Formula; System; Theory; Remark; Quadrupole coupling C_Q of ¹⁷O [MHz]; Field-gradient asymmetry η
low-density a-InGaZnO4 model with ρ = 5.53 g·cm⁻³; "O atom (bonded to 2 In and 1 Ga; 3.23 Å from the defect) at an O vacancy holding one H (charge +1; as H on metal; the missing O was bonded to 1 In, 1 Ga and 1 Zn; nearest metals Ga at 1.7 Å, Zn at 2.0 Å, In at 2.3 Å, Ga at 2.8 Å and Ga at 3.3 Å)"; r2SCAN meta-GGA; "such values missed their lab check; a learned potential made the glass; includes a lasting rearrangement of the glass"; 5.30; 0.42